AgAuBr3Cl (space group Cc) | HSE06+D3(BJ) | atomic volume: 26 Å^3/atom
K2Mg2PSb (space group P4mm), 1 + 1 superlattice | r²SCAN | heat of formation: -0.7 eV per atom
Bi2HfMgO6 (space group R3) | HSE | atomic volume: 14 Å^3/atom
Ni3PdSi4 (space group Amm2), -1% biaxial strain in the (100) plane | r²SCAN | density of electronic states g(E) within roughly 0.2 eV on either side of the Fermi level: 0.250 states/eV per atom | strain energy per atom: 1.907 meV/atom | half-trace of the in-plane stress tensor (compression negative): -2.555 GPa
CdS3TeZn3 (space group Cm), +1.5% uniaxial strain along [100] | revPBE0 | softest optical mode frequency at q = 0 (negative if unstable): 38.68 cm⁻¹
NbRu2Ta3W2 (space group Pmm2) | GGA-PBEsol | density of electronic states g(E) within roughly 0.2 eV on either side of the Fermi level: 0.454 states/eV per atom | isotropic shear modulus μ (Hill approximation): 107.9 GPa | isotropic Young's modulus in the Voigt–Reuss–Hill (VRH) scheme: 285.1 GPa | Hill-averaged Poisson ratio: 0.321 | longitudinal wave velocity of the polycrystalline aggregate: 5.120 km/s | v_t (polycrystal): 2.627 km/s
Ag2PdPt (space group F222) | r²SCAN | atomic volume: 16 Å^3/atom
C2MoTa (space group P63/mmc), on the lattice of MoVC2 | SCAN | computed band gap: 0.0 eV